## TaPdP2 [Pnma, orthorhombic]
DFT (r2SCAN) results
average interband contribution to Im(ε) in the 800–2500 nm range: 33

## Ca2AuZnSn2 [P-6m2, hexagonal]
DFT (r2SCAN) results
average interband contribution to Im(ε) in the 800–2500 nm range: 21

## Zr3BS2 [C2/m]
DFT (r2SCAN) results
average interband contribution to Im(ε) in the 800–2500 nm range: 32

## MoPd2Pt3 [Cmmm, orthorhombic]
DFT (r2SCAN) results
average interband contribution to Im(ε) in the 800–2500 nm range: 69

## La4GaTe2Se [P2/m, monoclinic]
r²SCAN+rVV10 results
average interband contribution to Im(ε) in the 800–2500 nm range: 17

## TcRh6Sn [P4/mmm, tetragonal]
DFT (r2SCAN) results
average interband contribution to Im(ε) in the 800–2500 nm range: 77

## Zr7Ir3 [P63mc, hexagonal]
DFT (r2SCAN) results
average interband contribution to Im(ε) in the 800–2500 nm range: 54

## Sr4Pt3Cu [Pmm2, orthorhombic]
DFT (r2SCAN) results
average interband contribution to Im(ε) in the 800–2500 nm range: 15

## LuRuB2 [Pnma, orthorhombic]
DFT (r2SCAN) results
average interband contribution to Im(ε) in the 800–2500 nm range: 23

## ScIr4Ge2 [P42/mnm, tetragonal]
DFT (r2SCAN) results
average interband contribution to Im(ε) in the 800–2500 nm range: 28

## Pd12In3Sb [P4/mmm, tetragonal]
DFT (r2SCAN) results
average interband contribution to Im(ε) in the 800–2500 nm range: 39

## V3Cr2Ru [P4/mmm, tetragonal]
DFT (r2SCAN) results
average interband contribution to Im(ε) in the 800–2500 nm range: 27

## LaSc5Ru4 [P4/mmm, tetragonal]
DFT (r2SCAN) results
average interband contribution to Im(ε) in the 800–2500 nm range: 31

## Sc4B3C4 [Cmmm, orthorhombic]
DFT (r2SCAN) results
average interband contribution to Im(ε) in the 800–2500 nm range: 13

## La3Ru2Sn2 [Immm, orthorhombic]
DFT (r2SCAN) results
average interband contribution to Im(ε) in the 800–2500 nm range: 30

## Hf2FeAl3 [R-3m, rhombohedral]
DFT (r2SCAN) results
average interband contribution to Im(ε) in the 800–2500 nm range: 32